SevenNet-l3i5 (machine-learned potential) gives a Pd$_{5}$MnMg$_{4}$(1 1 0) slab in P4/mmm (slab thickness = 6.4 Å) (remark: not the ground state) an E$_{surf}$ of 1.06 J m-2. HSE06 gives a ZnAgAu$_{6}$Ba$_{2}$(0 1 0) slab in C2/m (slab thickness = 10.3 Å) (remark: doubtful: it includes the strain energy of another functional's geometry) an E$_{surf}$ of 0.59 J m-2. HSE06 predicts that Cd2Hg2SiGeSe8 in C2 has a Ge–neighbour distance averaged over the 4 closest atoms of 2.373 angstrom and a Si–neighbour distance averaged over the 4 closest atoms of 2.292 angstrom. HSE06 gives AlCu$_{11}$ in P-62m (remark: doubtful) a mean density of states in a window of roughly ±0.4 eV centred on E$_{F}$ of 0.190 states/eV per atom. BEEF-vdW predicts that Ti$_{2}$HfN$_{2}$ in Immm has a mean density of states in a window of roughly ±0.2 eV centred on E$_{F}$ of 0.407 states/eV per atom. OFR2 predicts that Al4Te5S in Cm has a directionally averaged hole effective mass (harmonic mean) of 0.414 mₑ. r²SCAN predicts that SrZnO2 in Cmcm has a ΔH$_{f}$ of -2.32 eV atom⁻¹. r²SCAN predicts that Zn$_{9}$Pt$_{2}$Y$_{3}$ in C2/m has a mean density of states in a window of roughly ±0.4 eV centred on E$_{F}$ of 0.438 states/eV per atom. PET-OMat-S (machine-learned potential) gives CaPd3Au2 in P6/mmm a C$_{44}$ of 38.88 GPa and a Hill-averaged Poisson ratio of 0.325. WC gives a (10-11) surface slab of Ag$_{4}$Au (approximately 10 Å thick, {733} in cubic notation, with lithium replacing the outermost silver) a work function Φ of 3.69 eV. PET-MAD-S 1.6 (machine-learned potential) gives the neutral C interstitial in AlSr in Cmcm (Al-rich environment, 32 atoms per supercell) a ΔE$_{f}$ of 0.86 eV. SevenNet-l3i5 (machine-learned potential) gives a neutral Al monovacancy in Al$_{4}$CuNiCo$_{2}$ in P4/mmm (32-site supercell, all Δμ = 0 relative to the elemental phases) a ΔE$_{f}$ of 2.29 eV. PBEsol predicts that a lithium cyanamide(1 0 0) slab in I4/mmm (slab thickness = 3.7 Å) has an ionisation energy of 4.97 eV. HISS predicts that a PdZrSb(0 0 1) slab in Pnma (slab thickness = 11.9 Å) has a computed E$_{g}$ of 0.00 eV. PBEsol predicts that S substituting for O (3-fold site) in AgPd2AuO4 in P2/m (1 in 12) (remark: doubtful: it relaxed to a cell whose proportions differ from the given one's by over 8%) has an energy of substitution of 0.52 eV. r²SCAN gives a neutral La vacancy in cubic Laves phase LaAl2 in Fd-3m (24-atom cell, Al-rich) a ΔE$_{f}$ of 0.40 eV. r²SCAN predicts that Cl substituting for S (2-fold site) in a sheet of Sn2S3 (1 in 18) has a unit-cell parameter a of 3.705 angstrom, a b lattice parameter of 10.70 angstrom, a z$_{max}$ − z$_{min}$ of the atomic positions of 3.959 angstrom, a mean dopant-site bond length (CN = 2) of 2.725 angstrom and a relative variation of the area per atom of 0.224 %. rev-vdW-DF2 gives a two-dimensional structure of copper peroxide in R-3m (number of layers: 1) a cleaving energy of 0.48 J m-2. PBEsol gives a neutral vanadium monovacancy in WV$_{3}$Ta$_{2}$ in R-3m (24-site supercell, all Δμ = 0 relative to the elemental phases) a ΔE$_{f}$ of 3.50 eV. OFR2 predicts that the neutral H interstitial in BiPtBaO$_{6}$ in P312 (27-site supercell, all Δμ = 0 relative to the elemental phases) (remark: doubtful: it includes the strain energy of another functional's geometry) has a ΔE$_{f}$ of -1.52 eV. PET-MAD-S 1.6 (machine-learned potential) predicts that Bi at the Ca position in Nb$_{2}$CaSrO$_{6}$ in I-42m (1-in-4 replacement) has an energy of substitution of 5.66 eV. HSEsol gives a two-dimensional structure of InSb$_{2}$Se in R3m (number of layers: 1) a mean density of states in a window of roughly ±0.2 eV centred on E$_{F}$ of 0.532 states/eV per atom. HSE06 gives a neutral Pb-on-Li antisite in β-LiPb in Pm-3m (32-atom cell) a mean density of states in a window of roughly ±0.4 eV centred on E$_{F}$ of 0.302 states/eV per atom. AM05 gives Mg$_{2}$BeSeS$_{2}$ in Cm (remark: doubtful: it includes the strain energy of another functional's geometry) a ΔH$_{f}$ of -1.07 eV atom⁻¹. r²SCAN gives Rh4NiIn5 in P4/mmm a volume of 16.2 Å³ per atom. r²SCAN gives Ca substituting for W (12-fold site) in W in Pm-3n (1 in 32) a unit-cell parameter a of 5.076 angstrom, a mean dopant-site bond length (CN = 12) of 2.919 angstrom and a relative change in volume per atom of 1.315 %. SG4 gives LiIrBi2O6 in R3 a mean density of states in a window of roughly ±0.4 eV centred on E$_{F}$ of 0.468 states/eV per atom. r²SCAN predicts that a Cu$_{4}$NaS$_{4}$(11-20) slab in P-3m1 (slab thickness = 3.8 Å) has a mean NN distance of 2.194 angstrom, a film thickness t from the outermost nuclear positions of 4.098 angstrom and a minimum atomic pair distance r$_{min}$ of 2.048 angstrom. PBEsol gives an AgLaSb$_{2}$(1 0 0) slab in P4/nmm (slab thickness = 4.4 Å) (remark: doubtful) a mean density of states in a window of roughly ±0.2 eV centred on E$_{F}$ of 0.505 states/eV per atom. r²SCAN gives WGeAs in C2/m a computed E$_{g}$ of 0.00 eV. HSE06 predicts that an AgNiCo$_{2}$(1 0 0) slab in I4/mmm (slab thickness = 5.4 Å) has a net magnetic moment μ of 1.22 μ_B/atom. r²SCAN gives Sc$_{3}$Te in Cmcm a volume of 23.7 Å³ per atom.